crystal, space group, case, method, result
Cd3ZnTe4, P3m1, -, Stillinger-Weber (force field), second-order elastic constant C44 17.02 GPa
orthorhombic Hf2ZrNbO8, Pmm2, "biaxial ε_∥ = -2%, (001) plane", DFT-PBE, distance from O to its farthest first-shell neighbor 2.054 Å; out-of-plane strain ε_⊥ for the (001) orientation 1.087 %